Simulation summary

Q: What does r2SCAN give for the point defect $\mathrm{C_{O}}$ in rutile germanium dioxide (P4$_2$/mnm, tetragonal)?
A: The Bader charge on C for defect charge state q = +6 is 2.32 e and the Bader charge on C for defect charge state q = +4 is 1.19 e.